Simulation summary

Co2CuGe2 [P3m1], u: 10.4, j: 1.23, double counting: fixed, bands: pbesol, kelvin: 600; PBEsol+DMFT at 600 K with U = 10.4 eV, J = 1.23 eV and a fixed double counting, paramagnetic; paramagnet's gap by DMFT: 0.0 eV; mass enhancement by DMFT: 1.70; electronic heat capacity coefficient γ by DMFT, per formula unit: 19.3 mJ/(mol K²); paramagnet's largest lasting local moment along one axis by DMFT: 0.44 μB; largest instantaneous local moment along one axis by DMFT: 1.506 μB
MoRu3 [P-6m2]; DFT-r2SCAN; formation energy: 0.06 eV/atom